{"compound": "LaFCl2", "space_group": "R3m", "system": "external pressure of 8 GPa", "method": "DD-PBE0", "theoretical E_gap [eV]": 6.12}
{"compound": "ScAgV2O7", "space_group": "C2", "system": "under uniaxial strain of -2.4% in the [100] direction", "method": "HSE06 hybrid DFT", "a [Å]": 7.147, "b-axis lattice constant [Å]": 8.747, "c lattice constant [Å]": 4.984, "mass density [g cm⁻³]": 4.022, "average nearest-neighbour interatomic distance [Å]": 1.786, "shortest Ag–neighbor distance in the first coordination shell [Å]": 2.340}
{"compound": "SnSSe", "space_group": "Ima2", "method": "rVV10", "average electron effective mass [m_0]": 0.55}
{"compound": "ZrMnIr", "space_group": "Imma", "system": "-0.75% biaxial strain in the (001) plane", "method": "r2SCAN meta-GGA", "net magnetization [μB/atom]": 0.00}
{"compound": "Mg2MnSe3", "space_group": "Imm2", "system": "at 4 GPa", "method": "DFT (PBEsol)", "largest on-site spin moment [μB]": 4.191, "magneto-crystalline anisotropy energy per atom (positive values indicate an easy axis) [meV atom⁻¹]": -0.014, "K_u [MJ/m³]": -0.097, "M_orb for the most magnetic atomic species [μB]": 0.011}
{"compound": "MnPtNi2", "space_group": "P4/mmm", "system": "lattice fixed to that of MnPtPd2", "method": "PBEsol+SOC", "net magnetization [μB/atom]": 1.29}
{"compound": "Pt5SSe8Te", "space_group": "P3m1", "system": "+2% biaxial strain in the (0001) plane, other dimensions held", "method": "rev-vdW-DF2", "remark": "doubtful", "density of electronic states g(E) within roughly 0.4 eV on either side of the Fermi level [states/eV per atom]": 0.336}
{"compound": "Co2N", "space_group": "P42/mnm", "method": "DFT-LDA", "formation energy [eV per atom]": -0.21}
{"compound": "Zr2PdNi3In2", "space_group": "P-4m2", "method": "WC", "density of electronic states g(E) within roughly 0.2 eV on either side of the Fermi level [states/eV per atom]": 0.755}
{"compound": "NaLi2LaP2", "space_group": "P-3m1", "method": "DFT-LDA", "hole conductivity effective mass (directional harmonic mean) [m_0]": 0.461}
{"compound": "C6H6INO", "space_group": "P21", "system": "external pressure of 1.5 GPa", "method": "PET-OMAD-S+D3(BJ) (machine-learned potential)", "volume per atom [A^3/atom]": 9.6}
{"compound": "Hf2Pd2GaBi", "space_group": "P-4m2", "method": "r2SCAN meta-GGA", "remark": "doubtful: the gap is so narrow that the bands may be inverted", "average electron effective mass [m_0]": 0.39}